Simulation summary

Formula & Space group & System & Method & Remark & Result \\
\hline
1T-niobium diselenide & - & vanadium replacing niobium, 1 in every 9 substituted & optB88-vdW & doubtful & total magnetic moment per cell 2.117 μB \\
Ni$_{6}$Zn$_{8}$Ga & R-3 & - & DFT-PBEsol & without LO-TO splitting & maximum zone-center phonon frequency (no LO-TO splitting) 285 cm⁻¹ \\
AsSe$_{2}$ & C2/m & sheet, 3-layer-thick film & r2SCAN+rVV10 & - & cleavage energy 0.3 J/m^2 \\
Au$_{2}$Ag$_{3}$Zn$_{6}$ & C2/m & (001) facet, slab thickness = 10.0 Å & DFT-PBEsol & - & computed band gap E$_{g}$ 0.0 eV \\
SnGe4 & I41/a & In substituting for Sn, 1 in 6 & DFT-r2SCAN & - & DOS near E$_{F}$ (about ±0.4 eV) 0.148 states/eV per atom \\
WPt$_{5}$ & Cmmm & (010) facet, slab thickness = 5.9 Å & DFT-PBEsol & - & DOS near E$_{F}$ (about ±0.2 eV) 1.256 states/eV per atom \\
Co$_{2}$PtNi$_{8}$ & C2/m & - & DFT-HSE06 & doubtful: it includes the strain energy of another functional's geometry & enthalpy of formation -0.1 eV/atom \\
MnAt$_{2}$ & C2/m & neutral antisite manganese on the astatine sublattice ($\mathrm{Mn_{At}}$), calculated in a cell of 36 atoms & B3PW91 & - & total magnetic moment per cell 4 μB; maximum site-projected spin moment 4.513 μB \\
Rh$_{2}$AsBi & P2$_{1}$/c & neutral antisite arsenic on the bismuth sublattice ($\mathrm{As_{Bi}}$), relative to the pure elements, supercell of 32 atoms & DFT-r2SCAN & - & formation energy -0.1 eV \\
MnAgAl$_{2}$ & P4/mmm & (110) facet, slab thickness = 3.9 Å & MS-B86bl & - & magnetic moment per atom 0.8 μB/atom \\
PtPd$_{2}$Al & I4/mcm & - & PET-OMAD-S (machine-learned potential) & - & bulk elastic modulus 191 GPa \\
Y$_{3}$AsSb$_{2}$ & Fmmm & - & DFT-HSE06 & - & bulk elastic modulus 68 GPa \\
HfZrVS$_{6}$ & Cm & - & r2SCAN+D3(BJ) & - & DOS near E$_{F}$ (about ±0.2 eV) 0.135 states/eV per atom; spin polarization around the Fermi energy 89.55 %; maximum site-projected spin moment 1.090 μB \\
La5Ir2Sn & Fmmm & neutral Sn interstitial, 32-atom cell & N12 & - & DOS near E$_{F}$ (about ±0.4 eV) 0.996 states/eV per atom \\
CdHg$_{2}$SeTe$_{2}$ & I-4m2 & vanadium replacing cadmium, 1 in every 5 substituted & DFT-r2SCAN & doubtful & substitutional energy 0.6 eV \\
SrScSb & I4/mmm & Hf substituting for Sc, 1 in 10 & DFT-r2SCAN & doubtful: the cells may be in different spin or electronic states, so their differences needn't come from the stated change & substitutional energy 0.9 eV \\
CaPdGa$_{2}$Si & C2 & - & r2SCAN+SOC & - & cell volume per atom 18 Å³/atom \\
MgO & Fm-3m & Ge substituting for Mg, 1 in 27 & optPBE-vdW & - & substitutional energy 5.3 eV \\
LuSc$_{3}$In$_{2}$F$_{14}$ & Imm2 & - & DFT-r2SCAN & - & mean Lu–neighbor distance (7 nearest neighbors) 2.173 Å \\
BaMnP$_{2}$Se$_{8}$ & P-3 & (11-20) facet, slab thickness = 9.1 Å & WC & - & magnetic moment per atom 0.2 μB/atom \\
Ag2Au3Sn & C2 & - & DFT-r2SCAN & - & DOS near E$_{F}$ (about ±0.4 eV) 0.285 states/eV per atom; mixing enthalpy with respect to C2/m Ag$_{5}$Sn and C2/m Au$_{5}$Sn -44.85 meV per atom \\
BaAg$_{2}$SiS$_{2}$Te$_{2}$ & C2 & (100) facet, slab thickness = 10.7 Å & HSE12s & - & computed direct band gap 2.270 eV \\
Zr$_{2}$PdS$_{4}$ & I4$_{1}$/amd & - & DFT-PBEsol & - & computed energy gap between occupied and unoccupied states 0.000 eV \\
LiIrF$_{6}$ & R-3 & (10-10) facet, slab thickness = 4.5 Å & HISS & doubtful: this k-mesh is coarse for a metal & ionization potential (IP) 10.2 eV \\
MgScTi$_{4}$Co$_{6}$ & I4/mmm & - & DFT-r2SCAN & - & enthalpy of formation -0.4 eV/atom \\
InGaTe & P3m1 & (11-20) facet, slab thickness = 8.3 Å & DFT-PBEsol & - & surface energy γ 0.4 J/m^2 \\
Cd$_{4}$Zn$_{2}$Se$_{5}$Te & P3m1 & - & DFT-HSE06 & - & computed maximum gap around the Fermi energy 0.756 eV; computed energy gap between occupied and unoccupied states 0.756 eV \\
RhCo4Al5 & P4/mmm & - & PBEsol+DMFT & - & maximum dynamically screened moment of a d shell in the paramagnetic state 0.181 μB; maximum short-time (τ = 0) d-shell moment 1.329 μB \\
Ag$_{2}$Sn & - & (100) film, ~7 Å thick & N12 & - & DOS near E$_{F}$ (about ±0.2 eV) 0.403 states/eV per atom \\
RhNiCuZn & F-43m & (110) surface, 8.2 Å film & DFT-HSE06 & - & magnetic moment per atom 0.3 μB/atom \\
cadmium cyanamide & R-3m & titanium replacing cadmium ($\mathrm{Ti_{Cd}}$), 1 in every 16 substituted & DFT-HSE06 & - & substitutional energy -2.2 eV \\
WVS4 & P-3m1 & Sc substituting for V, 1 in 6 & r2SCAN+rVV10 & - & substitutional energy -0.3 eV \\